Computed values

crystal, symmetry, system, functional, remark, result
MnCo, No. 123, in the MnPd lattice, PBE+rVV10L, -, net moment 0.56 μB per atom
ZnPb, Pm-3m, -, DFT (PBE), -, density of states within about 0.2 eV of the Fermi level 0.480 states/eV per atom; mean Fermi velocity 11.98 10⁵ m/s; shear modulus (Hill average) 3.59 GPa; Young's modulus (Hill average) 10.47 GPa; elastic constant C11 48.25 GPa; elastic constant C12 40.00 GPa
monoclinic Cu6Sn5, -, (001) plane strained biaxially by +1.5%, MACE-MPA-0 (machine-learned potential), -, "energy relative to the unstrained cell 2.769 meV/atom; mean in-plane stress, positive in tension 1.575 GPa"
Sb2FeGaO6, No. 146, (0001) plane strained biaxially by -2%, DFT (PBE), doubtful, mean electron mass 7.59 electron masses
orthorhombic FeSe2, -, -, DFT (PBE), doubtful, longest distance from Fe to its first shell of neighbours 2.378 Å
ordered Mg0.6Zn0.4O, No. 12, "ε_[001] = -3%, uniaxial", DFT (PBE), doubtful, hole mass (harmonic mean over directions) 0.951 m_e
SnS2, -, "two-dimensional structure, in the PtS2 lattice", r2SCAN meta-GGA, -, ionization potential 6.80 eV
Mg3Al2N4, No. 15, "ε_[100] = -1.2%, uniaxial", DFT-LDA, -, calculated band gap 2.91 eV
Sc2In3AlN6, No. 6, "uniaxially strained by +2% along [100], zero transverse strain", HSE06 hybrid DFT, -, calculated smallest direct gap 2.717 eV
La2YAl3O9, No. 123, (001) plane strained biaxially by +0.75%, LAK, -, mean electron mass 0.54 electron masses
GeSiN2O, No. 8, -, HSE06@PBE, -, calculated band gap 4.93 eV
Zr5AuSn3, No. 193, -, r²SCAN+rVV10, doubtful: it includes the strain energy of another functional's geometry, energy of formation -0.69 eV per atom